PBEsol run on HgI (F-43m), at 0.5 GPa (remark: doubtful: it includes the strain energy of another functional's geometry) finished: enthalpy difference with respect to the I4/mmm structure = 349.5 meV/atom
HSEsol run on BaPd2As2 (C2/m), at 3 gigapascals (remark: doubtful: it includes the strain energy of another functional's geometry) finished: enthalpy difference with respect to the I4/mmm structure = -36.64 meV/atom